Simulation summary

| Crystal | Case | Functional | Remark | Result |
|---|---|---|---|---|
| OH⁻-mediated Sn–O bond scission in the SnO₂ model cluster Sn(OH)₃-OSn(OH)₃ in water | 4 further explicit waters, etchant at 1 mol/L, hydrolysis | ωB97M-V/SMD//B3LYP-D4 | this method missed its lab check; includes the metal's uptake of water; the metal may hold too few waters; forms with a further bridge, which can be much lower, were left out | relative Gibbs energy of the pre-reactive complex (25 °C, separated reactants as zero) -160.6 kJ/mol; Gibbs energy of the activated complex for tin–oxygen bond rupture minus that of the isolated reactants at 25 °C -115.4 kJ/mol; Gibbs energy ΔG of the post-reactive complex relative to the reactants at infinite separation (25 °C) -139.2 kJ/mol |
| θ-TaN(0001), with a full layer of NH in the places of the next N | band of the antisymmetric Ta-N stretch of NH bonded to three Ta (mixed with the skeletal bend at NH bonded to three Ta; the higher in wavenumber of 2 such; 7 modes per cell), 0.9 nm² cell | r²SCAN+rVV10 | such values missed their lab check in r2SCAN+rVV10; an idealized termination | intensity-weighted band centre (harmonic) 506 cm^-1; harmonic band position after H → D exchange 436 cm^-1 |